Compound  Symmetry  Case  Functional  Result
Nb  Im$\bar{3}$m  Pd hopping between interstitial positions  r²SCAN  q$_{Bader}$(Pd) at the transition state -1.44 e; m_Pd at the TS 0 μB; relaxation volume at the saddle point 24.7 Å3; d$_{min}$(Pd-Nb) at the TS 2.39 Å
NbN  P$\bar{6}$m2  $\mathrm{Pd_{N}}$  r²SCAN  Bader charge on Pd -0.87 e; Pd site moment, m(Pd) 0 μB; trace of the relaxation volume tensor 15.4 Å3; shortest palladium-niobium distance 2.40 Å; shortest palladium-nitrogen distance 2.93 Å